First-principles data

compound & symmetry & system & method & total magnetization of the cell [Bohr magnetons] & maximum site-projected spin moment [Bohr magnetons] \\
\hline
orthorhombic K$_8$Au$_2$TeCl$_5$ & Cmmm & two solute atoms far from each other & r2SCAN+rVV10 & 2 & 0.659 \\
monoclinic Na$_2$NiSnO$_4$ & P2/m & neutral antisite Na on the Ni sublattice (NaNi), calculated in a cell of 32 atoms & AK13 & 5 & 1.462 \\
Na3TeH & P63/mmc & Sb substituting for Te, 1 in 6 & GGA-PBEsol & 1 & 0.236 \\
hexagonal RbBrF$_2$ & P6$_3$/mmc & substitutional Se impurity at the Br site (SeBr), substitution level 1/8 & GGA-PBEsol & 1.002 & 0.491 \\